First-principles data

Formula & Space group & Case & Functional & Remark & Result \\
\hline
gas-phase dissociative ionization e⁻ + BCl2(NMe3) → BCl(NMe3)⁺ + Cl + 2 e⁻ & - & - & PBE0-D3(BJ)//ωB97X-D3(BJ) & not checked against measurements & minimum energy thermochemically required for the reaction at 0 K 10.39 eV \\
NH2/NH-terminated amorphous Si3N4 (4.3 NH2/nm², 4.3 NH/nm²) & - & acetylacetone (enol) adsorbed, surface cell area 1.16 nm² & optB88-vdW//r2SCAN+rVV10 & not checked against measurements; one patch of a glass that a learned potential made; the slab has a lower form & adsorption energy of the intact molecule, negative when bound -0.85 eV \\
isolated neutral Cr–I atom pair & - & lowest electronic state identified & scalar-relativistic r2SCAN & - & energy of the second-lowest electron configuration found relative to the lowest at r = 0.35 Å 0.05 eV; energy of the second-lowest electron configuration found relative to the lowest at r = 0.4 Å 0.01 eV; energy of the second-lowest electron configuration found relative to the lowest at r = 0.7 Å 0.89 eV; energy of the second-lowest electron configuration found relative to the lowest at r = 1 Å 0.43 eV; energy of the second-lowest electron configuration found relative to the lowest at r = 1.1 Å 0.23 eV; energy of the second-lowest electron configuration found relative to the lowest at r = 1.2 Å 0.46 eV \\
amorphous oxide with a metal composition of In:Ga:Zn = 1:3:6 & - & O atom (bonded to 2 Ga and 1 Zn at 1.81 to 2.02 Å), pristine structure from quench run 1 & LAK on r2SCAN geometries & such values missed their lab check; a learned potential made the glass; the sign means little, as η is near 1 & ¹⁷O quadrupole coupling constant (C_Q) -3.83 MHz \\
GaN & - & substitutional Pb on the Ga site, N↑ − N↓ equivalent to 0 μB at q = +1 and 1 μB at q = 0 & DFT-r2SCAN & - & generalised configuration coordinate offset ΔQ between the +1 and 0 charge states 1.08 amu^½ Å; largest atomic displacement between the +1 and 0 charge states 0.13 Å \\
monoclinic HfO2 & #14 & Cr interstitial & DFT-HSE06 & - & shortest Cr–O bond length, q = +4 1.79 Å; shortest Cr–O bond length, q = +3 1.90 Å; shortest Cr–O bond length, q = +2 1.93 Å; shortest Cr–O bond length, q = +1 1.97 Å; shortest Cr–O bond length, q = 0 2.00 Å; shortest Cr–O bond length, q = -1 2.02 Å \\
non-crystalline SiO2 with 4.1 surface OH groups per square nanometer & - & full inhibitor layer of 2,2,6,6-tetramethyl-3,5-heptanedione (enol) (bound by Hthd + OH* → C11H19O2* + H2O), 1.45 nm² supercell, coverage of 1.4 molecules/nm² & HSE06-D3(BJ)//r2SCAN+rVV10 & r2SCAN+rVV10 missed its lab check on layers' densities and losses; one patch of a glass that a learned potential made; the full layer is unfavourable at 200 °C and 100 Pa; the slab has a lower form & mean reaction energy, ΔE_rxn, per molecule -0.10 eV; reaction energy of putting back the most weakly held molecule 0.13 eV \\
thermal ALD growth of Ir on Ir(111) from alternating pulses of [Ir(Me-amd)(CO)2] and B2H6 & - & doses: 10 Pa for 2 s then 100 Pa for 10 s, with 5 s purges, Me-amd: N,N'-dimethylacetamidinate & a mean-field microkinetic model on rev-vdW-DF2 (worse than guessing on published processes) & this model missed its lab check; the model has no sink for the precursor's carbon, so any that stays limits growth; saturation is unsure, as dense layers rebuild the surface; no growth of Ir, with solid B favoured; that may be false, as this functional puts deposition too far uphill; not yet steady & net Ir GPC at 200 °C 0.10 atoms/nm² \\
Si(111) terminated with one F per outermost Si atom & - & etch step F2(g) → F (on a further Si) + F (on its neighbour Si and a further Si), with the surface's Si-Si parted (the first reaction of F2 near the Si-Si back bond of (*Si)3SiF), 1.15 nm² supercell & r2SCAN+rVV10 & - & F–F distance at the saddle point, bond broken by the reaction 1.43 Å; minimum possible magnitude of the TS imaginary frequency 56 cm⁻¹ \\
H-precovered Si0.25Ge0.75(001)-(2×1), reaction site excepted & - & reaction SiHCl3(g) → SiHCl2* + Cl* (dissociative adsorption) at the two atoms of one dimer (bare Si and bare Si), 2.51 nm² supercell & rev-vdW-DF2//r2SCAN+rVV10 & not checked against measurements; one random arrangement of the alloy & reactant adsorption energy (negative if bound) -0.37 eV; overall reaction energy, from the separated reactants to the product -2.16 eV \\
Ag-for-Sn substitution in a freestanding monolayer of SnO & - & - & dielectric-dependent range-separated hybrid r2SCAN & the defect holds the carrier little better than the perfect sheet does; an unsure charge correction; such values missed their lab check & (2+/+) charge transition level above the VBM 0.21 eV; (2+/+) charge transition level below the CBM 5.41 eV; ε(+2/+1) − E_vac -6.85 eV \\
tetragonal P4mm PbTiO3(001) ferroelectric capacitor with Pt(001) electrodes under short-circuit boundary conditions & - & 17 cation planes thick, ending in TiO2, fcc Pt strained to fit the film, abrupt single-domain model & TASK on r2SCAN+rVV10 geometries & the same calculation in r2SCAN+rVV10 missed its lab check; includes any change in the interface's bonding & ΔφBn on switching P from pointing toward the electrode to pointing away from it 0.56 eV \\
interstitial O2 in amorphous In-Zn-O (In:Zn = 1:3) & - & EF at the CBM, relative to O2 gas & DFT-HSE06 & a learned potential made the glass; not checked against measurements, and a related check on crystals missed; without dispersion & standard deviation of the energy of formation at charge 0 across sites neighbouring voids 0.46 eV; standard deviation of the energy of formation at charge -1 across sites neighbouring voids 0.32 eV; standard deviation of the energy of formation at charge -2 across sites neighbouring voids 0.21 eV \\
polar orthorhombic (Pca21) ZrO2 with In on 6.25% of the cation sites and compensating vacancies on 1.56% of the O sites & - & (001) film at -2% biaxial strain, one quasi-random Zr30In2O63 cell, single domain, axis 1 the long one and 3 along the polarization as counted from fluorite & DFT-PBEsol & not checked against measurements & C44 79 GPa; C55 85 GPa; C66 122 GPa \\
gaseous GeH(OMe)2 & - & name: hydridodimethoxogermanium & PBE0-D3(BJ)//ωB97X-D3(BJ) & not checked against measurements & vertical IP 8.12 eV; adiabatic IP 7.08 eV; vertical electron affinity 1.09 eV; adiabatic electron affinity 2.02 eV; vertical electron detachment energy of the anion 2.63 eV \\
Ru(0001) + 1.0 Cl nm⁻² (terrace) & - & etch step *RuO2Cl + *Cl → RuO2Cl2(g) (the Ru is an adatom, and takes Cl from the terrace), 1.01 nm² supercell & rev-vdW-DF2//r2SCAN+rVV10 & not checked against measurements; a structure isn't fully relaxed; the initial surface has a lower form & reaction energy to the adsorbed product in its lowest form found 0.36 eV \\
gas-phase dissociation MoCl2(PMe3)2 → MoCl(PMe3)2 + Cl & - & - & PBE0-D3(BJ)//ωB97X-D3(BJ) & not checked against measurements; a ground state's spin is unsure & bond dissociation energy at 0 K 4.61 eV \\
Ti substituting for Co at the Σ11 (113)[1-10] symmetric tilt grain boundary in fluorite CoSi2 & - & 2.13 solute atoms per nm² & r2SCAN + Landauer transport & this method missed its lab check on pure metals' clean boundaries; the solute changed the boundary's structure; may not be converged & additional specific resistance due to the solute 0.24 fΩ m²; specific resistance 2.23 fΩ m²; mean reflection coefficient for electrons 64.1 %; area-normalized Landauer conductance 0.2878 ×10¹⁵ S/m² \\
non-crystalline TiO2 with 4.1 surface OH groups per square nanometer & - & bis(ethylcyclopentadienyl)ruthenium adsorbed on a full inhibitor layer of butylphosphonic acid (bound by BuPO3H2 + OH* → PC4H10O3* + H2O; 3.4 per nm²), 1.46 nm² surface unit cell, gas-phase pressure of 10 Pa & transition-state theory on rev-vdW-DF2//r2SCAN+rVV10 & not checked against measurements; one patch of a glass that a learned potential made; with estimated vibrations & log10 of the equilibrium fractional coverage of the molecular (non-dissociated) precursor state at 250 °C, ignoring its reactions -7.4 \\
amorphous indium-zinc oxide (1:5 In:Zn) & - & O atom (bonded to 1 In and 3 Zn; 3.41 Å from the defect) at interstitial H (charge -1; as a hydroxyl; nearest metals Zn at 2.3 Å, Zn at 2.4 Å, Zn at 2.4 Å, Zn at 2.5 Å and In at 2.8 Å) & DFT-r2SCAN & not checked against measurements; a learned potential made the glass; it may ionize in a larger cell; metals trap two of the electrons, and in HSE06 such forms are almost never as stable as charge +1; without the cell's charged background, about 0.2 eV higher per unit of positive charge; with the core hole its sign may differ & O 1s XPS binding energy shift (initial-state approximation) referenced to the mean of all O sites in the defect-free film 0.51 eV; change in the atom's initial-state O 1s binding energy on introducing the defect -0.04 eV \\
holes self-trapped as a peroxide in the +2 charge state in amorphous indium zinc oxide (In:Zn atomic ratio 1:1) & - & on atoms within a few Å of an O site at the top of the valence band, originally bonded to Zn at 1.97 Å, Zn at 2.05 Å, In at 2.15 Å, In at 2.19 Å & DFT-r2SCAN & a learned potential made the glass; not checked against measurements, and a related check on crystals missed; a single hole may be bound too weakly; one site in one model; includes a lasting rearrangement of the glass; a lower form of another sort isn't counted; the holes would rather be in the valence band & effective electron–electron correlation energy U -0.64 eV \\
polar o-HfO2 with 3.12% of the cations replaced by Ba and 1.56% of the O sites left vacant as compensation & - & (111) thin film under -2% biaxial strain, one quasirandom Hf31BaO63 supercell & DFT (LDA) & not checked against measurements & calculated energy band gap (counting any defect levels) 3.9 eV \\
InGaZnO4 in a low-density amorphous state at 4.75 g/cm³ & - & O atom (bonded to 2 In, 1 Ga and 1 Zn at 1.91 to 2.27 Å), pristine structure from quench run 4 & HSE06 on r2SCAN geometries & such values missed their lab check; a learned potential made the glass & ¹⁷O quadrupole coupling constant (C_Q) 2.18 MHz \\
silicon nitride wet-etch step in which aqueous H3O⁺ breaks the Si-N bond of the model cluster Si(NH2)(OH)2-N(SiH3)2 by acid hydrolysis & - & associative attack at 1 molar etchant, with 3 more water molecules included explicitly & r2SCAN-D4/SMD//B3LYP-D4 & this method missed its lab check; in ωB97M-V/SMD it lies below a neighboring minimum, so is no barrier from that side & ΔG‡(TS2, H transfer) measured from the separated reactants at 25 °C -2.3 kJ mol⁻¹ \\